With EV93, we obtain for orthorhombic Ga$_{6}$P$_{3}$As$_{2}$Sb [No. 25] a theoretical VBM–CBM gap of 1.07 eV.

Calculations on B4P2AsSb [P-4m2] with GGA-PBEsol yield a minimum optical phonon frequency ω$_{min}$ at the Γ point (imaginary modes negative) of 125.8 cm^-1.

With r²SCAN, we obtain for As2SiO5 [Cmc21] a harmonic mean of the directional hole effective masses of 3.929 mₑ.

Calculations on Au2PdIn [I-4m2] with r²SCAN+rVV10 (remark: doubtful) yield a Fermi velocity averaged over the Fermi surface of 9.377 10⁵ m/s.